With HSE06 on r2SCAN geometries, we obtain for an O atom (bonded to 3 In; 3.36 Å from the defect) at an O vacancy (charge +2; the missing O was bonded to 1 In and 2 Ga; nearest metals In at 2.4 Å, Ga at 2.9 Å, In at 3.3 Å, Ga at 3.4 Å and Ga at 3.5 Å) in amorphous In-Ga oxide (In:Ga = 1:1) (remark: such values missed their lab check; a learned potential made the glass; includes a lasting rearrangement of the glass) a ¹⁷O QCC (C_Q) of 5.40 MHz.
With PBEsol (partly with r2SCAN force constants) + T-matrix and Boltzmann transport, we obtain for an interstitial As atom in 4H-silicon carbide in P63mc (4H host, 1×10²⁰ defects per cm³ in charge state +5, single-mode RTA at 300 K, scattering by free electrons and holes omitted) (remark: the same calculation in r2SCAN missed its lab check on dopants that give free carriers; the defect's scattering is probably a little low; from a small supercell, whose images affect the defect strongly) an upper cutoff frequency for 50% of the cumulative phonon thermal conductivity of 2.3 THz and a phonon mean-free-path threshold below which 50% of heat conduction occurs of 1600 nm.
Calculations on Si2H6 adsorbed on Ru/Si-terminated CsCl-type RuSi(110) precovered with 3.1 PF3 per nm² (0.97 nm² of surface per periodic cell) with r2SCAN+rVV10//rev-vdW-DF2 (remark: the same calculation in rev-vdW-DF2 missed its lab check on clean surfaces; an adsorbate has partly split; it may split as it lands) yield an E_ads (negative if bound) of -2.56 eV and a coverage-induced change in adsorption energy from the clean surface (positive if weaker) of 0.58 eV.
Calculations on 3C-SiC (F-43m) with Be on 6.25% of the Si sites (3.0×10²¹ cm⁻³) (periodic array of neutral dopants, at the undoped r2SCAN lattice, site symmetry -43m, no spin-orbit coupling) with HSE06 on r2SCAN geometries (remark: not checked against measurements; another form is close in energy, and other methods may prefer it; unreliable, as the coarse k-mesh may polarize the carriers falsely; its carriers are neither clearly free nor bound) yield a total spin moment per impurity of 1.99 μ_B, a local magnetic moment of Be of 0.11 μ_B and a local magnetic moment on the neighbors of Be of 0.70 μ_B.
Calculations on a surface Ti atom (bonded to 5 N, and to C of the adsorbate; 0.1 Å above the adsorbate-free surface's top heavy atom) beside intact adsorbed CH3 on bare TiN(100) surface (areal coverage of 0.86 per square nanometer) with RPBE ΔSCF on r2SCAN+rVV10 geometries (remark: its lab check passed, but had no case like this) yield a binding energy offset of the titanium 2p3/2 photoemission peak from the substrate's own peak of 0.30 eV.
Calculations on I bound to the Si vacancy in titanium disilicide in Cmcm (minimum-energy Si position, I coordination: 4 Ti + 8 Si) with RPBE on rescaled r2SCAN geometries (remark: not checked against measurements; the lowest interstitial has a host atom off its site, which may take a high barrier to reach; the small cell strains the interstitial, raising its energy; includes the vacancy's move to another kind of site) yield an interstitial I–vacancy binding energy without zero-point correction (positive = attractive) of 4.88 eV and a trapping energy of interstitial iodine at the vacancy (positive if trapping is favourable, including r2SCAN zero-point energy) of 4.88 eV.
Calculations on the reaction Ga* + F* + CF3COOH(g) → Ga(CF3COO)* + HF(g) at a top Ga atom (originally bonded to 3 F and 2 O) on fluorinated β-Ga2O3(010), θ(F) = 11.6 nm⁻² (simulation cell with a 1.37 nm² cross-section parallel to the surface) with HSE06-D3(BJ)//r2SCAN+rVV10 (remark: not checked against measurements; the surface is metastable, as it has a lower form) yield an energy of reaction for ligand uptake of -0.97 eV.
Calculations on interstitial H in a non-crystalline In-Al-Zn mixed oxide (In:Al:Zn = 3:1:2 by moles of metal) (154-atom model no. 4) with HSE06 (relaxed in HSE06) (remark: a learned potential made the glass; the activation energy is too high, to judge by measurements on In-Ga-Zn oxides) yield a minimax barrier for long-range diffusion starting at the lowest-energy site, charge state +1 of 1.43 eV.
With transition-state theory with Eckart tunneling on PBE0-D3(BJ)//ωB97X-D3(BJ), we obtain for the gas-phase formation of B(OH)3 and HBr from BBr(OH)2 and H2O by protonolysis (remark: the same calculation in ωB97M-V missed its lab check on rates) a log10 k at 100 °C (high-pressure limit, k in cm³ molecule⁻¹ s⁻¹) of -17.3, a log10 k at 200 °C (high-pressure limit, k in cm³ molecule⁻¹ s⁻¹) of -16.4, a log10 k at 300 °C (high-pressure limit, k in cm³ molecule⁻¹ s⁻¹) of -15.8 and a log10 k at 400 °C (high-pressure limit, k in cm³ molecule⁻¹ s⁻¹) of -15.4.
Calculations on the vapor-phase conversion of Pt(CH2CHCH2)2 and Si2H6 into PtH(CH2CHCH2) and CH2CHCH2SiH2SiH3 by exchange of ligands with ωB97M-V//ωB97X-D3(BJ) yield a quantum tunnelling correction factor at 100 °C from the Eckart model for the highest transition state of 1, a quantum tunnelling correction factor at 200 °C from the Eckart model for the highest transition state of 1, a quantum tunnelling correction factor at 300 °C from the Eckart model for the highest transition state of 1 and a quantum tunnelling correction factor at 400 °C from the Eckart model for the highest transition state of 1.
Calculations on the tetragonal P42/nmc phase of Hf0.5Zr0.5O2 with La on 6.25% of the cation sublattice, 1.56% of O sites vacant for charge compensation and a further 1.56% vacant without compensation (0 GPa, Hf15Zr15La2O62 quasirandom supercell, single configuration) with DFT (r2SCAN) (remark: not checked against measurements; the tetragonal cell is distorted, and is tetragonal only on average) yield a bpc (apc ≤ bpc ≤ cpc) of 5.123 Å and a maximum pseudocubic lattice parameter of 5.220 Å.
With r2SCAN+rVV10, we obtain for the band of the symmetric C-H stretch of CH3 bonded to C (2 modes per cell) at the reacting site after the step Ru(dmbd)(CO)3 → Ru(dmbd)(CO)2* + CO* (dmbd = 2,3-dimethylbutadiene) on bare W(110) (1.1 nm² cell) (remark: not checked against measurements; the product may have lower forms) an infrared intensity I⊥ (per cell, field perpendicular to the surface plane) of 2.8 km/mol.
Calculations on an Al atom (in C2H6Al; bonded to 2 C, and to 3 Ag of the surface) of the adsorbed product of the step AlMe3 → AlMe2* + Me* on bare Ag(111) slab (areal coverage of 0.87 per square nanometer) with r2SCAN on r2SCAN+rVV10 geometries (remark: the product may have lower forms) yield a ground-state q_Bader(Al) of 1.93 e, a final-state partial charge on Al from Bader analysis, including the charge of the core hole of 1.33 e and an adsorbate's uptake of Bader electrons in response to core ionisation (overstates the charge transfer) of 1.29.
With DFT (r2SCAN), we obtain for (111) cleavage with Pt replacing Ir atoms at the fracture plane in iridium in Fm-3m (Γ_Pt = 3.91 nm⁻² (1 per 4 primitive 2D cells), cell charge q = 0, cleaved between atomic planes spaced by 2.22 Å) an unrelaxed W_sep at large separation of 4.773 J m-2.
With DFT (r2SCAN), we obtain for Sc on Ga's site next to interstitial N in wurtzite GaN in P63mc (in its lowest form at each charge) (remark: not checked against measurements) a defect relaxation volume for q = 0 of 16.0 Å³, a rate of change of formation energy with (001) in-plane biaxial tensile strain at charge 0 of -382 meV/%, a minimum ∂E_form/∂ε over orientations, uniaxial tension along [100] with lateral relaxation, charge state 0 of -165 meV/% and a maximum ∂E_form/∂ε over orientations, uniaxial tension along [100] with lateral relaxation, charge state 0 of -59 meV/%.
Calculations on the reactant complex of the gas-phase abstraction CuCl + GeH3 → Cu + GeH3Cl (multiplicity = 2) with ωB97X-D3(BJ) yield a net spin population (α − β) on the first reactant moiety of 0.29.
With r2SCAN ΔSCF, we obtain for F on O's site next to Zr on Sc's site in cubic Sc2O3 in Ia-3 (charge -2, on the Sc site with 6 O at 2.08 to 2.16 Å, atom: O with 3 Sc at 2.05 to 2.21 Å and 1 Zr at 2.06 Å, 2.1 Å from the defect) (remark: such values missed their lab check) an O 1s binding energy shift with respect to the pristine bulk of -0.31 eV, an O 1s initial-state CLS vs. defect-free bulk of -0.22 eV and a final-state relaxation contribution to the O 1s BE shift from the perfect-lattice value of -0.09 eV.
With DFT (r2SCAN), we obtain for an O atom (bonded to 2 Ga and 2 Zn; 2.74 Å from the defect) at interstitial H (charge +1; as a hydroxyl; nearest metals Ga at 2.5 Å, Ga at 2.6 Å, Ga at 2.7 Å, Zn at 2.9 Å and Ga at 2.9 Å) in amorphous ternary oxide containing gallium and zinc in a mole ratio of 2 to 1 (remark: not checked against measurements; a learned potential made the glass; includes a lasting rearrangement of the glass; without the cell's charged background, about 0.2 eV higher per unit of positive charge; with the core hole its sign may differ) an initial-state ΔBE(O 1s) vs. the O mean in the defect-free film of 0.01 eV and an initial-state ΔBE(O 1s) vs. the same atom without the defect of 0.03 eV.
Calculations on surface reaction CH3OH* → CH3* + OH* over Al-terminated D0_23-ZrAl3(110) with harmonic transition-state theory on optB88-vdW//rev-vdW-DF2 (remark: the same calculation in rev-vdW-DF2 missed its lab check on barriers; a lower path, on which other bonds change too, may exist) yield a log10 k_fwd (s⁻¹) at 200 °C of 1.3, a log10 k_fwd (s⁻¹) at 300 °C of 3.4, a log10 k_fwd (s⁻¹) at 400 °C of 4.9, a log₁₀(k_−1/s⁻¹), reverse step, per site with θ = 1 for each reacting adsorbate, T = 300 °C of -13.9 and a log10 of the reaction probability per gas-surface collision at 300 °C of -6.1.
With HISS, we obtain for Cu incorporated on the Ti sublattice in rutile titania (total spin moment of 5 μB in the +2 charge state and 4 μB in the +1 charge state, with a metastable structure in the +1 charge state) (remark: the same atoms are lower as another defect; depends on the cell's size; from an extrapolated curve; such values missed their lab check) an E(q = +2, Req of q = +1) − E(q = +2, Req of q = +2) of 1.37 eV and an electron–phonon coupling strength (Huang–Rhys factor) in charge state +2, from the geometry of charge state +1 of 36.
Calculations on a vacuum-separated HfO2 (-111) slab containing 3 cation layers and constructed from the monoclinic structure (space group P21/c) (after adsorption of 4 H2O per 44 Å² on each of the two surfaces) with r2SCAN+rVV10 (remark: not checked against measurements) yield a mean cation Bader charge QB in cation layer 1 from the surface, averaged over the upper and lower faces of 2.66 e and a mean cation Bader charge QB in cation layer 2 from the surface, averaged over the upper and lower faces of 2.66 e.
With LAK on r2SCAN geometries, we obtain for InGaZnO4:Ta (R3m, 11.1% substitution on the Ga site, [Ta] = 1.4×10²¹ cm⁻³) (ordered uncharged dopants of point symmetry m, crystal with separate gallium and zinc layers, r2SCAN-optimized lattice of the undoped material, spin-orbit effects ignored) (remark: not checked against measurements; another form is close in energy, and other methods may prefer it) an average position of the lowest Ta d state in the conduction band above E_VBM of 4.14 eV, a lower band edge of the lowest Ta d resonance in the conduction band, referenced to the valence band maximum of 3.99 eV, a top of the lowest Ta d-state band in the conduction band, VBM-referenced of 4.18 eV, an occupation of the lowest Ta d level in the conduction band of 0.0 % and a Ta character of the lowest Ta d-derived conduction-band level of 63 %.
With DFT (r2SCAN), we obtain for an In atom (bonded to 4 O; 3.52 Å from the defect) at interstitial H (charge +1; as a hydroxyl; nearest metals Ga at 2.5 Å, Ga at 2.6 Å, In at 2.8 Å, Ga at 2.8 Å and Ga at 2.8 Å) in amorphous ternary oxide containing indium and gallium in a mole ratio of 1 to 5 (remark: such values missed their lab check, which had only other elements; a learned potential made the glass; includes a lasting rearrangement of the glass; the sign means little, as η is near 1) a ¹¹⁵In C_Q of 231 MHz and an EFG tensor asymmetry of 0.96.
Calculations on a Si atom (bonded to 3 O at 1.63 to 1.64 Å and 1 Si at 2.33 Å; 1.3 Å from the defect's centre; 5.2 Å into the amorphous SiO2 from the interface) at an O vacancy (charge 0; 5.8 Å into the amorphous SiO2 from the interface) in a stack of interface model of orthorhombic Hf0.5Zr0.5O2(100) on a-SiO2 with PBEsol ΔSCF on HSE06 geometries (remark: atoms' shifts narrowly missed their lab check; one small model of the interface; the alloy is an ordered stand-in; the frozen core made Si's shifts 12% too large in test molecules) yield an EB(Si 2p, with defect) − EB(Si 2p, same atom without defect) of -0.61 eV, a Si 2p core-level shift in the initial-state approximation, with respect to the same atom in the absence of the defect of -0.21 eV and a screening part of the defect-induced Si 2p core-level shift (same atom, with vs. without the defect) of -0.40 eV.